formula, symmetry, theory, ΔH_f [eV per atom]
Cs3YF6, R-3, r²SCAN, -3.55
KCuGa2Ge2, #166, HSE06+D3, 0.04
Co2B, Fddd, r²SCAN, -0.18
Cs2BaPa2O7, #139, r²SCAN, -3.30